Computed values

Mg2Rh3P (R-3m) | r2SCAN meta-GGA | number of 4d electrons per rhodium atom in filled states: 8.5 | occupied Rh 4d band center relative to the Fermi level: -2.53 eV | number of 3p electrons per phosphorus atom in filled states: 3.6 | occupied P 3p band center relative to the Fermi level: -5.13 eV
PbEuI4 (P2/m, monoclinic) | r²SCAN+rVV10 | magnetic polarization J: 0.32 T
CeCdAsO (P4/nmm, tetragonal) | r2SCAN meta-GGA | elastic constant C11: 145 GPa | elastic constant C12: 35.1 GPa | elastic constant C13: 41.3 GPa | elastic constant C33: 90.7 GPa | elastic constant C44: 26.6 GPa | elastic constant C66: 45.1 GPa
LaCuTa2O7Cl (P4/mmm) | r2SCAN meta-GGA | volume: 14.6 Å³ per atom
Y2Rh5B4 (Fmmm, orthorhombic) | r2SCAN meta-GGA (remark: metallic, and in good metals electrons carry most of the heat) | Pugh's ratio B/G: 2.07 | longitudinal sound velocity: 6.31 km/s | S-wave velocity VS: 3.42 km/s | average acoustic velocity: 3.81 km/s | T_Debye: 477 K | minimum lattice contribution to the thermal conductivity: 1.3 W m-1 K-1
Ir2Si3 (P63/mmc, hexagonal) | r2SCAN meta-GGA | elastic constant C11: 263 GPa | elastic constant C12: 214 GPa | elastic constant C13: 121 GPa | elastic constant C33: 460 GPa | elastic constant C44: 97.7 GPa
Ba3Au2Al7 (R-3m) | r2SCAN meta-GGA | elastic constant C11: 94.9 GPa | elastic constant C12: 25.4 GPa | elastic constant C13: 39.5 GPa | elastic constant C33: 101 GPa | elastic constant C44: 36.6 GPa | elastic constant C14: -4.0 GPa
Sc5MgAu4 (P4/mmm, tetragonal) | r2SCAN meta-GGA | heat of formation: -0.69 eV per atom
Rb2EuP2O7 (C2/c, monoclinic) | r²SCAN shifted to the HSE06 gap | zero-frequency electronic refractive index: 1.59 | high-frequency relative permittivity: 2.54 | index of refraction n for 589 nm light: 1.61 | static electronic birefringence: 0.024 | birefringence at 589 nm: 0.025 | direct-transition absorption onset at α = 1 × 10⁴ cm⁻¹: 4.05 eV
V2O3(OH)3 (P-1, triclinic) | r²SCAN+U | m*_DOS (electrons): 8.4 m_0 | conduction-band effective DOS at 300 K: 6.2e+20 cm^-3 | energy separation to the next conduction band of the same spin: 0.02 eV | E_CBM(opposite spin) − E_CBM: 0.18 eV | hole effective mass mh*: 44 m_0 | in-plane hole effective mass m*h,∥: 30 m_0
Ba2LaPuO6 (P21/c, monoclinic) | r²SCAN+U | La NQCC (absolute value): 16.2 MHz | highest NQR transition frequency for La: 3.24 MHz
La4IrTe3 (P2/c, monoclinic) | r²SCAN+rVV10 | minimum lanthanum–iridium bond distance d_min: 2.81 Å | minimum lanthanum–tellurium bond distance d_min: 3.17 Å
MgRh5Al6 (Immm, orthorhombic) | r2SCAN meta-GGA | elastic constant C44: 116 GPa | elastic constant C55: 46.5 GPa | elastic constant C66: 118 GPa
Rb2KCrH6 (Fm-3m, cubic) | r2SCAN meta-GGA | net spin moment: 0.00 μB per atom
BaPt2Ga (Pmmn, orthorhombic) | r2SCAN meta-GGA | total DOS at the Fermi energy calculated with SOC: 0.33 per eV per atom
K2TlAcO4 (P2/m, monoclinic) | r2SCAN meta-GGA | heat of formation: -1.92 eV per atom
Nb5SiB2 (I4/mcm) | r2SCAN meta-GGA | optical reflectivity R at 450 nm: 48 % | optical reflectivity R at 550 nm: 52 % | optical reflectivity R at 633 nm: 52 % | optical reflectivity R at 650 nm: 53 %
MnGeO (Cm, monoclinic) | r2SCAN meta-GGA | Bader volume averaged over Mn sites: 11.4 Å3 | Bader volume averaged over Ge sites: 21.4 Å3 | Bader volume averaged over O sites: 13.6 Å3
SrPd2Zn2 (I4/mmm) | r2SCAN meta-GGA | optical reflectivity R at 450 nm: 53 % | optical reflectivity R at 550 nm: 62 % | optical reflectivity R at 633 nm: 68 % | optical reflectivity R at 650 nm: 71 %
EuHg5 (Cmmm) | r2SCAN meta-GGA | Eu 5d projected DOS at the Fermi level (states/eV per Eu atom): 0.94 | Eu 4f projected DOS at the Fermi level (states/eV per Eu atom): 0.29 | Hg 5d projected DOS at the Fermi level (states/eV per Hg atom): 0.010
KFeInH6 (P312, trigonal) | r²SCAN shifted to the HSE06 gap | ordinary-ray index of refraction at a wavelength of 589 nm: 2.12 | nc(589 nm): 1.82
ThHSI (R3m, rhombohedral) | r²SCAN + SOC | spin splitting ΔEVB: 140 meV | CB spin splitting: 53 meV
KCeON (R3m) | r2SCAN meta-GGA | me* in the ab plane: 10 m_0
Ag3ZnAl4 (Pmn21) | r2SCAN meta-GGA (remark: metallic, and in good metals electrons carry most of the heat) | Pugh's ratio B/G: 3.10 | longitudinal sound velocity: 4.64 km/s | S-wave velocity VS: 2.20 km/s | average acoustic velocity: 2.48 km/s | T_Debye: 292 K | minimum lattice contribution to the thermal conductivity: 0.79 W m-1 K-1